Simulation summary

compound & symmetry & system & method & E$_{form}$ [eV per atom] \\
\hline
Ag$_2$TaSbO$_6$ & C2/m, #12 & - & r²SCAN & -1.67 \\
Ga$_2$Ge$_2$Te & I4$_1$/amd, #141 & - & r²SCAN & -0.17 \\
U$_3$N$_5$ & P2$_1$/c, #14 & - & r²SCAN & -1.66 \\
MgNi4S5 & C2221 & - & r²SCAN+rVV10 & -0.70 \\
Mo$_3$GaC$_2$ & P-6m2, #187 & nonmagnetic calculation & r²SCAN & -0.10 \\
YFeInGaN4 & No. 31 & - & r²SCAN & -0.63 \\
BaGe2Te3 & R-3c & - & r²SCAN+rVV10 & -0.62 \\
ScSi2O6 & P2/c & - & r²SCAN & -3.03 \\
Li$_2$Nb$_3$O$_3$ & Cm, #8 & - & r²SCAN & -1.93 \\
CoC$_4$ & Fmmm, #69 & - & r²SCAN+rVV10 & 0.28 \\
MgAlSb & P3m1, #156 & - & r²SCAN+rVV10 & -0.27 \\
Co$_2$Fe$_6$VO$_8$(PO$_4$)$_3$ & Pm, #6 & - & r²SCAN+U & -2.01 \\
Cs2CeF6 (cesium cerium fluoride) & C2/c & - & r²SCAN+rVV10 & -3.69 \\
Cu$_2$ZrGeO$_6$ & P2/c, #13 & - & r²SCAN & -1.94 \\
Rh$_3$Si & I-4, #82 & - & r²SCAN & -0.49 \\
CdFe$_2$S$_4$ & I-42m, #121 & - & r²SCAN+rVV10 & -0.52 \\
Cs3Cd2VS6 & C2/c & - & r²SCAN+rVV10 & -1.14 \\
HfNi$_4$As$_4$ & Pm, #6 & - & r²SCAN+rVV10 & -0.46 \\
Sb2B4O8(C2O4) & P21/c & - & r²SCAN+rVV10 & -1.90 \\
LiPN2 & Pna21 & - & r²SCAN & -0.96 \\
CuZnCoFeS$_4$ & P2, #3 & - & r²SCAN+rVV10 & -0.61 \\
CaTm$_3$Mn$_4$C$_4$ & P-4m2, #115 & - & r²SCAN & -0.29 \\
LaAlZrO5 & P21/c & - & r²SCAN & -3.60 \\
Al$_4$Mo$_6$O$_{15}$ & P1, #1 & - & r²SCAN+U & -2.32 \\